First-principles data

According to r2SCAN+rVV10 with HSE06 band edges, cubic SrO(100) grown on orthorhombic Sr<sub>3</sub>Sn<sub>2</sub>O<sub>7</sub>(100) has a VBM of SrO relative to Sr<sub>3</sub>Sn<sub>2</sub>O<sub>7</sub> of 0.347 eV and a CBM of SrO relative to Sr<sub>3</sub>Sn<sub>2</sub>O<sub>7</sub> of 0.992 eV.
At the r2SCAN+rVV10 with HSE06 band edges level, tetragonal FeF<sub>2</sub>(001) grown on cubic CdTe(100) shows a VBM of FeF<sub>2</sub> relative to CdTe of -0.130 eV and a CBM of FeF<sub>2</sub> relative to CdTe of 2.29 eV.
According to r2SCAN+rVV10 with HSE06 band edges, tetragonal BaAu<sub>2</sub>O<sub>4</sub>(110) grown on cubic RbAu(110) has a VBM of BaAu<sub>2</sub>O<sub>4</sub> relative to RbAu of -0.900 eV and a CBM of BaAu<sub>2</sub>O<sub>4</sub> relative to RbAu of 1.92 eV.
According to r2SCAN+rVV10 with HSE06 band edges, cubic LiI(100) grown on cubic Ca<sub>3</sub>BiN(100), coincidence cell 2 has a VBM of LiI relative to Ca<sub>3</sub>BiN of -3.62 eV and a CBM of LiI relative to Ca<sub>3</sub>BiN of 0.635 eV.
According to r2SCAN+rVV10 with HSE06 band edges, tetragonal RbAgO(100) grown on tetragonal YPO<sub>4</sub>(110), coincidence cell 2 has a VBM of RbAgO relative to YPO<sub>4</sub> of 2.60 eV and a CBM of RbAgO relative to YPO<sub>4</sub> of -2.39 eV.
At the r2SCAN+rVV10 with HSE06 band edges level, monoclinic YNbO<sub>4</sub>(22-1) grown on cubic Si(111) shows a VBM of YNbO<sub>4</sub> relative to Si of -4.41 eV and a CBM of YNbO<sub>4</sub> relative to Si of -0.346 eV.
According to r2SCAN+rVV10 with HSE06 band edges, trigonal Rb<sub>2</sub>PtC<sub>2</sub>(10-10) grown on hexagonal BeO(10-10) has a VBM of Rb<sub>2</sub>PtC<sub>2</sub> relative to BeO of 6.01 eV and a CBM of Rb<sub>2</sub>PtC<sub>2</sub> relative to BeO of -2.10 eV.
According to r2SCAN+rVV10 with HSE06 band edges, Pnma LaGaO3(100) on P-43m Cu3VSe4(110) has a VBM of LaGaO<sub>3</sub> relative to Cu<sub>3</sub>VSe<sub>4</sub> of -2.44 eV and a CBM of LaGaO<sub>3</sub> relative to Cu<sub>3</sub>VSe<sub>4</sub> of 1.36 eV.
According to r2SCAN+rVV10 with HSE06 band edges, monoclinic Y<sub>2</sub>SiO<sub>5</sub>(10-1) grown on zircon-type HfSiO<sub>4</sub>(100) has a VBM of Y<sub>2</sub>SiO<sub>5</sub> relative to HfSiO<sub>4</sub> of 0.346 eV and a CBM of Y<sub>2</sub>SiO<sub>5</sub> relative to HfSiO<sub>4</sub> of -0.384 eV.
According to r2SCAN+rVV10 with HSE06 band edges, R-3m Bi2Te2S(0001) on R-3m KPrO2(0001) (remark: 4f levels left out) has a VBM of Bi<sub>2</sub>Te<sub>2</sub>S relative to KPrO<sub>2</sub> of -0.517 eV and a CBM of Bi<sub>2</sub>Te<sub>2</sub>S relative to KPrO<sub>2</sub> of -5.31 eV.
At the r2SCAN+rVV10 with HSE06 band edges level, trigonal CaMg<sub>2</sub>As<sub>2</sub>(0001) grown on hexagonal MoSe<sub>2</sub>(0001) shows a VBM of CaMg<sub>2</sub>As<sub>2</sub> relative to MoSe<sub>2</sub> of 0.994 eV and a CBM of CaMg<sub>2</sub>As<sub>2</sub> relative to MoSe<sub>2</sub> of 1.43 eV.
According to r2SCAN+rVV10 with HSE06 band edges, SiO<sub>2</sub>(101) (P4<sub>1</sub>2<sub>1</sub>2) grown on rhombohedral KLaS<sub>2</sub>(0001) has a VBM of SiO<sub>2</sub> relative to KLaS<sub>2</sub> of -4.45 eV and a CBM of SiO<sub>2</sub> relative to KLaS<sub>2</sub> of -0.341 eV.
According to r2SCAN+rVV10 with HSE06 band edges, orthorhombic BiTaO<sub>4</sub>(100) grown on orthorhombic MgSiN<sub>2</sub>(120), coincidence cell 2 has a VBM of BiTaO<sub>4</sub> relative to MgSiN<sub>2</sub> of -0.611 eV and a CBM of BiTaO<sub>4</sub> relative to MgSiN<sub>2</sub> of -1.99 eV.
According to r2SCAN+rVV10 with HSE06 band edges, tetragonal AlInAs<sub>2</sub>(100) [zincblende (110)] grown on hexagonal MoSe<sub>2</sub>(0001), coincidence cell 2 has a VBM of AlInAs<sub>2</sub> relative to MoSe<sub>2</sub> of 0.138 eV and a CBM of AlInAs<sub>2</sub> relative to MoSe<sub>2</sub> of 0.134 eV.
At the r2SCAN+rVV10 with HSE06 band edges level, cubic Si(110) grown on cubic K<sub>2</sub>Pt(110), coincidence cell 2 shows a VBM of Si relative to K<sub>2</sub>Pt of 1.30 eV and a CBM of Si relative to K<sub>2</sub>Pt of 0.591 eV.
At the r2SCAN+rVV10 with HSE06 band edges level, Nowotny–Juza LiZnP(110) grown on hexagonal WSe<sub>2</sub>(0001) shows a VBM of LiZnP relative to WSe<sub>2</sub> of 0.634 eV and a CBM of LiZnP relative to WSe<sub>2</sub> of 1.07 eV.
At the r2SCAN+rVV10 with HSE06 band edges level, P63/mmc Li3P(10-11) on P4mm BaTiO3(110) shows a VBM of Li<sub>3</sub>P relative to BaTiO<sub>3</sub> of 2.87 eV and a CBM of Li<sub>3</sub>P relative to BaTiO<sub>3</sub> of 0.872 eV.
According to r2SCAN+rVV10 with HSE06 band edges, brownmillerite Ca<sub>2</sub>Al<sub>2</sub>O<sub>5</sub>(110) grown on tetragonal SnO<sub>2</sub>(100) has a VBM of Ca<sub>2</sub>Al<sub>2</sub>O<sub>5</sub> relative to SnO<sub>2</sub> of 2.27 eV and a CBM of Ca<sub>2</sub>Al<sub>2</sub>O<sub>5</sub> relative to SnO<sub>2</sub> of 4.70 eV.
According to r2SCAN+rVV10 with HSE06 band edges, orthorhombic Ag<sub>2</sub>SeO<sub>4</sub>(001) grown on trigonal PtS<sub>2</sub>(0001) has a VBM of Ag<sub>2</sub>SeO<sub>4</sub> relative to PtS<sub>2</sub> of -0.317 eV and a CBM of Ag<sub>2</sub>SeO<sub>4</sub> relative to PtS<sub>2</sub> of 0.517 eV.
At the r2SCAN+rVV10 with HSE06 band edges level, rhombohedral In<sub>6</sub>WO<sub>12</sub>(0001) grown on orthorhombic KO(111) shows a VBM of In<sub>6</sub>WO<sub>12</sub> relative to KO of -2.96 eV and a CBM of In<sub>6</sub>WO<sub>12</sub> relative to KO of -3.48 eV.
According to r2SCAN+rVV10 with HSE06 band edges, cubic PbS(110) grown on tetragonal CuGaSe<sub>2</sub>(101) has a VBM of PbS relative to CuGaSe<sub>2</sub> of -0.0681 eV and a CBM of PbS relative to CuGaSe<sub>2</sub> of -0.989 eV.
At the r2SCAN+rVV10 with HSE06 band edges level, hexagonal CuAlO<sub>2</sub>(10-10) grown on rhombohedral Ba<sub>3</sub>As<sub>2</sub>O<sub>8</sub>(01-15) shows a VBM of CuAlO<sub>2</sub> relative to Ba<sub>3</sub>As<sub>2</sub>O<sub>8</sub> of 2.75 eV and a CBM of CuAlO<sub>2</sub> relative to Ba<sub>3</sub>As<sub>2</sub>O<sub>8</sub> of -0.0176 eV.
According to r2SCAN+rVV10 with HSE06 band edges, Fm-3m SrO(100) on Fd-3m C(100) has a VBM of SrO relative to C of 0.638 eV and a CBM of SrO relative to C of 0.107 eV.
According to r2SCAN+rVV10 with HSE06 band edges, tetragonal WO<sub>3</sub>(001) grown on spinel MgSc<sub>2</sub>S<sub>4</sub>(100) has a VBM of WO<sub>3</sub> relative to MgSc<sub>2</sub>S<sub>4</sub> of -2.33 eV and a CBM of WO<sub>3</sub> relative to MgSc<sub>2</sub>S<sub>4</sub> of -3.27 eV.
According to r2SCAN+rVV10 with HSE06 band edges, monoclinic As<sub>2</sub>Se<sub>3</sub>(010) grown on pyrochlore-type La<sub>2</sub>Zr<sub>2</sub>O<sub>7</sub>(110) has a VBM of As<sub>2</sub>Se<sub>3</sub> relative to La<sub>2</sub>Zr<sub>2</sub>O<sub>7</sub> of 1.28 eV and a CBM of As<sub>2</sub>Se<sub>3</sub> relative to La<sub>2</sub>Zr<sub>2</sub>O<sub>7</sub> of -2.30 eV.
According to r2SCAN+rVV10 with HSE06 band edges, rhombohedral RbHoO<sub>2</sub>(10-14) grown on low-BaSi<sub>2</sub>O<sub>5</sub>(100) (remark: 4f levels left out) has a VBM of RbHoO<sub>2</sub> relative to BaSi<sub>2</sub>O<sub>5</sub> of 1.95 eV and a CBM of RbHoO<sub>2</sub> relative to BaSi<sub>2</sub>O<sub>5</sub> of 0.330 eV.
According to r2SCAN+rVV10 with HSE06 band edges, orthorhombic Sr<sub>3</sub>GeO(100) grown on cuprite Cu<sub>2</sub>O(110) has a VBM of Sr<sub>3</sub>GeO relative to Cu<sub>2</sub>O of 1.78 eV and a CBM of Sr<sub>3</sub>GeO relative to Cu<sub>2</sub>O of 0.486 eV.
According to r2SCAN+rVV10 with HSE06 band edges, hexagonal Al<sub>5</sub>C<sub>3</sub>N(0001) grown on cubic Si(111) has a VBM of Al<sub>5</sub>C<sub>3</sub>N relative to Si of -0.841 eV and a CBM of Al<sub>5</sub>C<sub>3</sub>N relative to Si of 0.344 eV.
At the r2SCAN+rVV10 with HSE06 band edges level, P-4m2 Si3Ge(210) [diamond structure (310)] on Pnma Sr2Sn(001) shows a VBM of Si<sub>3</sub>Ge relative to Sr<sub>2</sub>Sn of -0.00142 eV and a CBM of Si<sub>3</sub>Ge relative to Sr<sub>2</sub>Sn of 0.296 eV.
At the r2SCAN+rVV10 with HSE06 band edges level, orthorhombic YF<sub>3</sub>(101) grown on rhombohedral BiI<sub>3</sub>(0001) shows a VBM of YF<sub>3</sub> relative to BiI<sub>3</sub> of -4.25 eV and a CBM of YF<sub>3</sub> relative to BiI<sub>3</sub> of 4.06 eV.
At the r2SCAN+rVV10 with HSE06 band edges level, hexagonal Na<sub>3</sub>Sb(10-10) grown on trigonal SiO<sub>2</sub>(10-10) shows a VBM of Na<sub>3</sub>Sb relative to SiO<sub>2</sub> of 4.02 eV and a CBM of Na<sub>3</sub>Sb relative to SiO<sub>2</sub> of -2.95 eV.
In the lab, the interface of SiC with AlN shows a conduction band offset of 1.7 eV (AlN's edge is the higher, SiC is the 4H polytype). In the lab, the interface of SiC with AlN (wurtzite) shows a valence band offset of 1.7 eV (in size, film, AlN grown on 6H-SiC, strained, extrapolated to zero thickness). According to r2SCAN+rVV10 with HSE06 band edges, hexagonal AlN(0001)B grown on SiC(111)A (F-43m), coincidence cell 2 has a VBM of AlN relative to SiC of -2.38 eV and a CBM of AlN relative to SiC of 1.04 eV.